formula & space group & system & method & computed direct gap E$_g$,dir [eV] \\
\hline
SrAl2P2 & R-3m & - & HSE06 & 2.031 \\
rubidium hexafluorotantalate & Fm-3m, No. 225 & - & B3PW91 & 8.861 \\
Mg$_2$Cd$_2$ZnTe$_5$ & R3m, No. 160 & +2.25% shear strain between [0001] and [1-100] & HSE06 & 2.030 \\
Sr$_2$YBiO$_6$ & C2/m, No. 12 & - & DD-PBE0+SOC & 4.493 \\
Al$_2$PAsO$_8$ & Cmmm, No. 65 & on the lattice of Al2PSbO8 & LDA & 0.714 \\
AgScS$_2$ & P-4m2, No. 115 & - & vdW-DF & 2.419 \\
double perovskite MgLa$_2$TiO$_6$ & - & - & HSE06 & 5.008 \\
CsIn$_4$Br$_5$ & I4/m, No. 87 & - & HISS+SOC & 2.782 \\